Computed values

| formula | space group | system | method | result |
|---|---|---|---|---|
| beta-gallium(III) oxide | - | Li–Be defect pair (LiGa–BeGa), S = 1/2 center of charge -2 and roughly C1 symmetry, on one Ga site coordinated by 4 O at 1.84 Å on average and another by 6 O at 2.00 Å on average | r²SCAN on HSE06 geometries | summed spin population Σρ(Be) -0.01 electrons; summed spin population Σρ(Ga) -0.01 electrons; summed spin population Σρ(Li) 0.00 electrons; summed spin population Σρ(O) 1.03 electrons |
| wurtzite gallium(III) nitride | No. 186 | vacancy–Be defect pair (VGa–BeGa), -1 charge state, S = 3/2, symmetry close to C1 | DD-PBE0 on HSE06 geometries | summed spin population Σρ(Be) 0.00 electrons; summed spin population Σρ(Ga) -0.03 electrons; summed spin population Σρ(N) 3.03 electrons |